Computed values

| Compound | Symmetry | Case | Functional | Result |
|---|---|---|---|---|
| tetragonal Ti₂CS₂ | I4/mmm, tetragonal | - | r²SCAN+rVV10 | density of states within about 0.2 eV of the Fermi level 0.238 states/eV per atom |
| tetragonal AuGaTe₂ | P4/nmm, tetragonal | under biaxial strain of +3% in the (001) plane, other dimensions fixed | PBE | density of states within about 0.2 eV of the Fermi level 0.474 states/eV per atom; mean in-plane stress, positive in tension 3.681 GPa |
| orthorhombic platinum monogermanide | - | - | PBEsol | density of states within about 0.2 eV of the Fermi level 0.242 states/eV per atom |
| tetragonal Mg₂PbBiBr₃ | P4/mmm, tetragonal | - | PBE+D3 | density of states within about 0.2 eV of the Fermi level 0.143 states/eV per atom |
| WMoCo6 | P-6m2 | +1.6% biaxial strain in the (11-20) plane, other dimensions held | PBE | density of states within about 0.2 eV of the Fermi level 0.742 states/eV per atom; spin polarisation near the Fermi level -13.69 %; largest spin moment on one atom 0.418 μB; energy relative to the unstrained cell 10.92 meV/atom; mean in-plane stress, positive in tension 9.436 GPa |
| SnSiGe2 | P-4m2 | +1.5% biaxial strain in the (100) plane | PBE | density of states within about 0.2 eV of the Fermi level 0.038 states/eV per atom; energy relative to the unstrained cell 4.219 meV/atom; mean in-plane stress, positive in tension 1.798 GPa |
| orthorhombic PbHgSSe | Pmm2, orthorhombic | - | PBEsol | density of states within about 0.2 eV of the Fermi level 0.192 states/eV per atom; mean Fermi velocity 6.445 10⁵ m/s |
| hexagonal ZrWN₂ | P6̄m2, hexagonal | under 7.5 GPa | PBEsol | density of states within about 0.2 eV of the Fermi level 0.247 states/eV per atom |
| trigonal NbWSe₂Te₂ | P3m1, trigonal | - | PBE+D3(BJ) | density of states within about 0.2 eV of the Fermi level 0.570 states/eV per atom |
| CoCu | P3m1 | on the lattice of CoAl | PBE | density of states within about 0.2 eV of the Fermi level 0.643 states/eV per atom; mean Fermi velocity 4.124 10⁵ m/s; spin polarisation near the Fermi level -49.04 %; largest spin moment on one atom 1.817 μB |
| Ga3Sn | Cm | - | r2SCAN | density of states within about 0.2 eV of the Fermi level 0.239 states/eV per atom |
| cubic MgPb₃ | Pm3̄m, cubic | at the lattice parameters of MgIn₃ | r2SCAN | density of states within about 0.2 eV of the Fermi level 0.336 states/eV per atom |